First-principles data

We ran CCSD(T)//ωB97X-D3(BJ) on the gas-phase dissociative electron attachment e⁻ + C6H5I → C6H4I (SMILES Ic1[c]cccc1) + H⁻ (parent molecule: iodobenzene) (remark: not checked against measurements) and found that its reaction threshold energy from thermochemistry at 0 K is 4.10 eV. When the reaction Sr-O + H2O → Sr-OH + H-O of one molecule with one Sr-O bond in glassy SrTiO$_{3}$ (single typical site, bond length 2.59 Å, first shell of target Sr: 7 O, of leaving O: 1 Ti and 3 Sr, angles to the bond at O: 106°, 110°, 118°) is calculated with r2SCAN+rVV10 (remark: not checked against measurements; a learned potential made the glass; other bonds change too; the search is unsure in glasses with a metal), the energy of the pre-reaction complex relative to the gas-phase molecule and the bare glass is -0.27 eV. We ran rev-vdW-DF2//r2SCAN+rVV10 on a full inhibitor layer of butyltrihydroxysilane (bound by Si(nBu)(OH)3 + OH* → SiC4H11O3* + H2O) on a-HfO$_{2}$ with an OH site density of 6.7 sites/nm² (surface cell area 1.19 nm², 4.2 molecules nm⁻²) (remark: r2SCAN+rVV10 missed its lab check on layers' densities and losses; one patch of a glass that a learned potential made; sensitive to the site; some protons have moved) and found that its layer-averaged reaction energy per molecule is -0.89 eV and its ΔE for re-adding the most weakly bound molecule to the layer is -0.39 eV. When the band of the antisymmetric C-H stretch of CH3 bonded to N (the 3rd highest in wavenumber of 3 such; 4 modes per cell) at the reacting site after the step N-H* + HfCp(NMe2)3 → N-Hf(C5H5)(NMe2)2* + HNMe2 on β-Si$_{3}$N$_{4}$(0001) (NH$_{2}$: 6.0 nm⁻², NH: 6.0 nm⁻²) (slab model with a cell area of 1.5 nm²) is calculated with r2SCAN+rVV10 (remark: not checked against measurements; the product may have lower forms), the IR intensity per cell with the field normal to the surface is 29 km/mol. When the reaction Al(N(CH3)2)2(Me-amd)* → Al(N(CH3)2)2* + Me-amd* on Al/Co-terminated CoAl(110) (Me-amd: N,N'-dimethylacetamidinate) is calculated with harmonic transition-state theory on r2SCAN+rVV10//rev-vdW-DF2 (remark: the same calculation in rev-vdW-DF2 missed its lab check on barriers; the program warned about an electronic state; the slab's lower magnetic state isn't used), the base-10 logarithm of the forward reaction rate constant in s⁻¹ at 200 °C is 10.8, the base-10 logarithm of the forward reaction rate constant in s⁻¹ at 300 °C is 11.1, the base-10 logarithm of the forward reaction rate constant in s⁻¹ at 400 °C is 11.4, the base-10 logarithm of the per-site reverse rate constant in s⁻¹ at 300 °C and unit coverages is 5.9 and the base-10 logarithm of the reactive sticking coefficient at 300 °C is 0.0. When Mn at the Σ5 (310)[001] symmetric tilt grain boundary of Rh (fcc) (1.09 solute atoms/nm²) is calculated with r²SCAN (remark: this method missed its lab check; the functionals disagree on the sign), the strongest-binding-site segregation energy, relative to the most stable site in bulk Rh (negative if bound) is -0.15 eV. When vacant O site near the boundary between Al$_{2}$O$_{3}$ and GaN(0001) (4.7 Å deep in a-Al$_{2}$O$_{3}$ on N-face GaN (000-1), interface 2, 3 Al neighbours) is calculated with r²SCAN (remark: one site in one model; one charge is only metastable; the same calculation in HSE06 missed its lab check), the trap energy E$_{T}$ − E$_{V}$ for the +1/0 transition, with respect to the GaN valence band is 2.37 eV. We ran r2SCAN with HSE06 band edges on substitutional titanium on the hafnium site in HfZrO$_{4}$ (hafnium zirconium oxide) (space group P-1, #2) (atomically ordered alloy) (remark: a further charge may be stable; this method missed its lab check) and found that its highest stable charge state is 0.00 e and its lowest stable defect charge state is -2 e. We ran HSE on oxygen vacancy in amorphous mixed In–Zn oxide, metal ratio In:Zn = 5:1 (averaged over sites, Fermi level at E$_{C}$, chemical potential from ½O$_{2}$) (remark: a learned potential made the glass; not checked against measurements) and found that its formation energy at charge +2 is 2.00 eV. We ran PBEsol on r2SCAN+rVV10 geometries on perovskite CaTiO3 with 4 Sn for Ti in 8 formula units (one quasi-random cell, stress-free, space group P1, pseudocubic axes a ≤ b ≤ c) (remark: this method missed its lab check) and found that its optical dielectric constant along the a axis is 4.99, its ε$_{∞}$ along b is 4.97 and its high-frequency dielectric constant along c is 4.97. We ran ωB97M-V//ωB97X-D3(BJ) on gaseous CoCl2(py)⁺ (quintet, cation of: dichloro(pyridine)cobalt) (remark: the triplet is spin-contaminated, so the true gap may differ much) and found that its electronic energy difference (triplet minus quintet) is 0.54 eV. We ran r2SCAN on HSE06 geometries on the nitrogen vacancy neighboring a hydrogen interstitial defect in alpha-GaN (charge +1, spin 1/2, about Cs symmetry, nucleus: N with 4 Ga at 1.92 to 1.95 Å, 1.92 Å from the atom with the most spin, mean of 4 alike) (remark: this charge is never the stable one) and found that its C$_{Q}$(¹⁴N) is 0.35 MHz and its Voronoi spin population of the atom is 0.057 electrons. When gaseous CH3C(CH2)NH2 (10 Pa in 100 Pa of N2) is calculated with unimolecular rate theory on PBE0-D3(BJ) (remark: the same calculation in ωB97M-V missed its lab check on main-group rates; faster routes may be missing), the lg(k$_{upper}$ / s⁻¹) at 100 °C, one-step unimolecular decomposition, sum over channels is -33.7, the lg(k$_{upper}$ / s⁻¹) at 200 °C, one-step unimolecular decomposition, sum over channels is -23.1, the lg(k$_{upper}$ / s⁻¹) at 300 °C, one-step unimolecular decomposition, sum over channels is -16.1, the lg(k$_{upper}$ / s⁻¹) at 400 °C, one-step unimolecular decomposition, sum over channels is -11.2 and the temperature where the upper bound to the summed rate of one-step unimolecular decomposition pathways equals 0.01 s⁻¹ is 725 °C. When the gas-phase reaction Ir(acac)(C4H6) → Ir(C4H6) + acac (C4H6: butadiene, acac: acetylacetonato) is calculated with a collision-limit estimate on ωB97M-V//PBE0-D3(BJ) (remark: not checked against measurements), the upper limit of log10 k∞ (k∞ in s⁻¹) at 200 °C is -33.8, the upper limit of log10 k∞ (k∞ in s⁻¹) at 300 °C is -24.1 and the upper limit of log10 k∞ (k∞ in s⁻¹) at 400 °C is -17.4. When substitutional manganese on the aluminum site in wurtzite AlN (space group P6$_{3}$mc, #186) (most favourable atomic arrangement for each defect charge) is calculated with HSE (remark: not checked against measurements), the E$_{f}$(strained) − E$_{f}$(unstrained) for q = -1 at E$_{F}$ = E$_{VBM}$, hydrostatic ΔV/V$_{0}$ = -1.5% is 124 meV, the E$_{f}$(strained) − E$_{f}$(unstrained) for q = -1 at E$_{F}$ = E$_{VBM}$, hydrostatic ΔV/V$_{0}$ = +1.5% is -124 meV, the formation enthalpy change of the defect in charge state -1 with -2% equibiaxial strain in the (001) plane, Fermi energy at the valence-band edge is 407 meV, the formation enthalpy change of the defect in charge state -1 with +2% equibiaxial strain in the (001) plane, Fermi energy at the valence-band edge is -449 meV, the E$_{form}$(ε = -1%) − E$_{form}$(ε = 0), uniaxial σ ∥ [100], q = -1, E$_{F}$ = E$_{V}$, lowest-energy orientation is 78 meV and the E$_{form}$(ε = +1%) − E$_{form}$(ε = 0), uniaxial σ ∥ [100], q = -1, E$_{F}$ = E$_{V}$, lowest-energy orientation is -82 meV. We ran r2SCAN with semicore states on a Zn atom (bonded to 4 O at 1.86 to 2.19 Å) in amorphous 2:2:1 indium-gallium-zinc oxide (melt-quench model no. 1, without defects) (remark: such values missed their lab check; a learned potential made the glass) and found that its ⁶⁷Zn quadrupole coupling constant (C_Q) is 38.5 MHz. We ran r2SCAN with semicore states on an In atom (bonded to 5 O at 2.16 to 2.36 Å) in amorphous In-Ga-Zn oxide (In:Ga:Zn = 3:1:2) (defect-free, quenched sample 2) (remark: such values missed their lab check, which had only other elements; a learned potential made the glass) and found that its nuclear quadrupole interaction constant C_Q(¹¹⁵In) is 147 MHz. We ran r2SCAN on r2SCAN+rVV10 geometries on an N atom (in C5H15N2Si; bonded to 2 C and Si) of the adsorbed product of the step O-H* + SiMe2(NMe2)2 → O-SiMe(NMe2)2* + CH4 on (101) surface of α-cristobalite SiO$_{2}$ with a single-silanol density of 4.9 nm⁻² (coverage 0.61 × 10¹⁴ cm⁻²) (remark: the product may have lower forms) and found that its N Bader charge (ground state) is -1.56 e, its Bader atomic charge q(N) in the core-hole final state, hole charge counted is -1.33 e and its ΔN$_{Bader}$ of the adsorbate (core-hole state minus ground state, overestimates charge transfer) is 0.08. When gaseous GaBr3(OMe2)⁻ (doublet, in loosely held pieces, anion of: tribromo(dimethyl ether)gallium) is calculated with ωB97X-D3(BJ), the charge on the Ga atom from Hirshfeld population analysis (HPA) is 0.12 e, the Hirshfeld charge on each Br atom is -0.34 e, the Hirshfeld spin on Ga is 0.64 and the Hirshfeld spin on each Br is 0.12. When an O atom (bonded to 1 In, 1 Ga and 1 Zn; to 2 In, 1 Ga and 1 Zn without the defect; 2.86 Å from the defect) at interstitial H (charge -1; as H on metal; nearest metals In at 1.9 Å, In at 2.0 Å, Zn at 3.3 Å, Zn at 3.3 Å and Ga at 3.3 Å) in non-crystalline InGaZnO$_{4}$ is calculated with LAK on r2SCAN geometries (remark: such values missed their lab check; a learned potential made the glass; usually not the lowest form at this charge), the C_Q(¹⁷O) is 4.52 MHz. We ran optB88-vdW//rev-vdW-DF2 on the dissociation of BOC(CH$_{3}$)(CHC(CH$_{3}$)(O))* into acac* and B* on Co(0001) (acac: acetylacetonate) (remark: the same calculation in rev-vdW-DF2 missed its lab check; only an estimate, as no saddle converged) and found that its energy barrier for the surface reaction from the adsorbed initial state is 1.80 eV. When a free-standing (112) film of 8 cation layers cut from tetragonal (P42/nmc) ZrO2 (indexed on a 3.6 × 3.6 × 5.2 Å cell, with 1 × (3 O replaced by 2 N) on each face per 37 Å² cell) is calculated with LDA on r2SCAN+rVV10 geometries (remark: not checked against measurements), the parent-crystal ΔE vs. bulk monoclinic (P21/c) is 54.7 meV per cation. When the SnS monolayer (SnS structure type) (biaxial strain: -2%, starting geometry for relaxation: polar) is calculated with HSE06 on r2SCAN+rVV10 geometries (remark: not checked against measurements), the computed band gap is 2.04 eV. We ran HSE06 (relaxed in HSE06) on interstitial hydrogen in amorphous indium gallium oxide (In:Ga = 2:1) (remark: a learned potential made the glass; probably too shallow; leaves out levels buried in the valence band) and found that its inter-site standard deviation of the occupied Kohn-Sham eigenvalue of H, charge -1 is 0.16 eV. We ran PBE0-D3(BJ)//ωB97X-D3(BJ) on gaseous BMeCl2 (name: dichloro(methyl)borane) (remark: not checked against measurements; the ion is at best metastable) and found that its EA (adiabatic) is 0.12 eV and its first VDE of the corresponding monoanion is 1.23 eV. We ran HSE06 (relaxed in HSE06) on interstitial hydrogen in amorphous gallium zinc oxide (Ga:Zn = 1:1) (model 8 (162 atoms/cell), Fermi level at E$_{C}$, reservoir ½H$_{2}$) (remark: a learned potential made the glass; not checked against measurements) and found that its E$_{f}$ at the most stable site (q = +1) is -0.47 eV, its formation energy at the most stable site in charge state -1 (hydride only at charge -1) is 0.41 eV and its formation energy of the charge -1 defect at its most stable site as an OH group with two electrons trapped alongside is 0.58 eV. We ran RPBE//rev-vdW-DF2 on the reaction Ti(NH2)Br* → Ti(HBr)(NH)* on N/Ti-terminated TiN(100) (remark: this method puts whole depositions too far uphill) and found that its Δ$_{r}$E for separately adsorbed species is 2.76 eV. When an S atom (bonded to H and C, and to 2 Ru of the surface) of intact adsorbed PhSH on adsorbate-free Ru (0001) facet (coverage 0.99 × 10¹⁴ cm⁻²) is calculated with RPBE ΔSCF on r2SCAN+rVV10 geometries (remark: its lab check passed, but had no case like this; at best metastable, as a reacted form is lower), the binding energy of the S 2p3/2 photoemission line (zero at the Fermi level, calibrated using one measured line) is 164.12 eV. We ran harmonic transition-state theory on r2SCAN+rVV10//rev-vdW-DF2 on HCHO_ads → HCO_ads + H_ads on silicon-terminated TaSi$_{2}$(10-12) (remark: the same calculation in rev-vdW-DF2 missed its lab check on barriers; the surface itself rearranges) and found that its base-10 logarithm of the forward reaction rate constant in s⁻¹ at 200 °C is 2.1, its base-10 logarithm of the forward reaction rate constant in s⁻¹ at 300 °C is 4.0, its base-10 logarithm of the forward reaction rate constant in s⁻¹ at 400 °C is 5.4, its base-10 logarithm of the per-site reverse rate constant in s⁻¹ at 300 °C and unit coverages is 6.5 and its base-10 logarithm of the reactive sticking coefficient at 300 °C is 0.0. We ran B3LYP-D4/C-PCM on the reaction of HF with Ga(OH)$_{2}$(H$_{2}$O)–PH$_{2}$ (model compound for GaP) that cleaves the Ga–P linkage in aqueous solution (2 extra explicit H2O, [etchant] = 1 M, incoming ligand coordinates to the metal first) (remark: this method missed its lab check; the metal has fewer neighbors than in many solids, so may react far more easily than its film; the metal may hold too few waters; ωB97M-V's barriers on metals are below measured ones) and found that its free energy difference at 25 °C between the two points that fix the ωB97M-V barrier (upper minus lower) is 56.8 kJ mol⁻¹. When the reactant complex of the gas-phase protolysis AlF3 + HN(CH3)2 → Al(N(CH3)2)F2 + HF (singlet) is calculated with ωB97X-D3(BJ), the Al-F bond length (bond that breaks during the reaction) is 1.67 Å, the aluminum-fluorine bond order from Mayer analysis for the bond that the reaction breaks is 1.05, the H-N bond length (bond that breaks during the reaction) is 1.02 Å, the hydrogen-nitrogen bond order from Mayer analysis for the bond that the reaction breaks is 0.94, the r(Al–N) for the bond made in the reaction is 1.98 Å and the Al-N Mayer bond order (bond formed by the reaction) is 0.60. We ran DD-PBE0 on the N-for-O substitution in amorphous Ga-Zn oxide with 1 Ga to every 5 Zn (averaged over sites, Fermi level at E$_{C}$, chemical potentials from ½N$_{2}$ and ½O$_{2}$) (remark: a learned potential made the glass; not checked against measurements, and a related check on crystals missed; a single hole may be bound too weakly) and found that its formation energy at charge 0 is 4.60 eV.